With scalar-relativistic MP2, we obtain for an isolated neutral Se–Y atom pair (collision: head-on, energy: CM frame, electronic state: lowest found) (remark: not checked against measurements) a r_min at 1 eV of 1.842 Å, a r_min at 3 eV of 1.782 Å, a r_min at 10 eV of 1.640 Å, a r_min at 30 eV of 1.423 Å, a r_min at 100 eV of 1.129 Å and a r_min at 300 eV of 0.863 Å. With scalar-relativistic CCSD(T), we obtain for a free pair of neutral cobalt atoms (collision: head-on, energy: CM frame, electronic state: lowest found) (remark: not checked against measurements) a r_min at 1000 eV of 0.520 Å and a r_min at 3000 eV of 0.3695 Å. With scalar-relativistic CCSD(T), we obtain for an isolated pair of neutral N and Mg atoms (lowest electronic state found, head-on collision, by centre-of-mass energy) (remark: not checked against measurements; less sure, as one determinant describes the pair poorly) a r_min at 10 eV of 1.224 Å. With scalar-relativistic ωB97M-V, we obtain for an isolated neutral Pt–Au atom pair (collision: head-on, energy: CM frame, electronic state: lowest found) (remark: not checked against measurements; lacks spin-orbit coupling, which matters here) a r_min at 1 eV of 2.007 Å, a r_min at 3 eV of 1.921 Å, a r_min at 10 eV of 1.754 Å, a r_min at 30 eV of 1.541 Å and a r_min at 100 eV of 1.276 Å. Calculations on an isolated neutral In–Ba atom pair (collision: head-on, energy: CM frame, electronic state: lowest found) with scalar-relativistic r²SCAN (remark: not checked against measurements) yield a r_min at 1 eV of 2.411 Å, a r_min at 3 eV of 2.227 Å, a r_min at 10 eV of 1.922 Å, a r_min at 30 eV of 1.612 Å, a r_min at 100 eV of 1.273 Å and a r_min at 300 eV of 1.003 Å. Calculations on an isolated neutral Mg–Cl atom pair (collision: head-on, energy: CM frame, electronic state: lowest found) with scalar-relativistic ωB97M-V (remark: not checked against measurements) yield a r_min at 1000 eV of 0.3995 Å and a r_min at 3000 eV of 0.2417 Å. With scalar-relativistic ωB97M-V, we obtain for an isolated neutral Kr–Nb atom pair (collision: head-on, energy: CM frame, electronic state: lowest found) (remark: not checked against measurements) a r_min at 1 eV of 2.295 Å, a r_min at 3 eV of 2.063 Å, a r_min at 10 eV of 1.771 Å, a r_min at 30 eV of 1.480 Å, a r_min at 100 eV of 1.169 Å and a r_min at 300 eV of 0.897 Å. With scalar-relativistic MP2, we obtain for an isolated neutral Pd–Te atom pair (collision: head-on, energy: CM frame, electronic state: lowest found) (remark: not checked against measurements) a r_min at 1 eV of 1.890 Å, a r_min at 3 eV of 1.819 Å, a r_min at 10 eV of 1.668 Å, a r_min at 30 eV of 1.472 Å and a r_min at 100 eV of 1.221 Å.